Formula & Symmetry & Theory & Result \\
\hline
tetragonal AgScSe$_2$ & P4$_2$/m & SevenNet-0 (machine-learned potential) & average volume per atom 33.3 Å^3/atom \\
triclinic C$_{10}$H$_{18}$Br$_2$Sb$_4$Te$_2$Sn & P$\bar{1}$ & rVV10 & formation energy per atom 0.14 eV atom⁻¹ \\